First-principles data

NaZnSO4F (C2/c), Se substituting for O (site 2 of 2), 1 in 16 by HSE06 → substitution energy 3.37 eV
Cu3Au-type TiIr3, Ag substitutional on Ti, on 1 of 8 sublattice sites by rSCAN (remark: doubtful: it includes the strain energy of another functional's geometry) → substitution energy 5.13 eV
monoclinic Hf3Ta4NbC8 (No. 8), O substitutional on C (site 2 of 8), on 1 of 24 sublattice sites by r2SCAN → substitution energy -3.53 eV
Cu2ZnGeTe4 (I-4), Rh substituting for Cu (site 2 of 2), 1 in 8 by MACE-MPA-0 (machine-learned potential) → substitution energy 0.44 eV
rhombohedral tin disulfide (No. 166), Hf substitutional on Sn (site 2 of 2), on 1 of 12 sublattice sites by HSE06+D3(BJ) (remark: doubtful: it includes the strain energy of another functional's geometry) → substitution energy -3.20 eV
rhombohedral Nb6Zn7 (No. 166), In substitutional on Zn (6-fold site), on 1 of 28 sublattice sites by PET-OMAD-S (machine-learned potential) → substitution energy 0.42 eV
cubic Mo3Ir (No. 223), Hf substitutional on Mo, on 1 of 24 sublattice sites by r2SCAN → substitution energy -0.72 eV
hexagonal Nb3Se4 (No. 176), Br substitutional on Se (6-fold site), on 1 of 24 sublattice sites by PET-OMat-S (machine-learned potential) → substitution energy 1.12 eV
rhombohedral Te4O9 (No. 148), As substitutional on Te (6-fold site), on 1 of 8 sublattice sites by r2SCAN (remark: doubtful: it includes the strain energy of another functional's geometry) → substitution energy 1.37 eV
Zn3V2O8 (Cmce), Au substituting for Zn (site 2 of 2), 1 in 6 by PBEsol → substitution energy 4.46 eV
LaMn4Al8 (C2/m), Ge substituting for Al (10-fold site), 1 in 16 by LDA (remark: not the ground state; doubtful: it includes the strain energy of another functional's geometry) → substitution energy -0.04 eV
monoclinic Ga6P5Sb (No. 8), Pb substitutional on Ga (site 1 of 4), on 1 of 18 sublattice sites by PBEsol+D3(BJ) (remark: doubtful: it includes the strain energy of another functional's geometry) → substitution energy 1.63 eV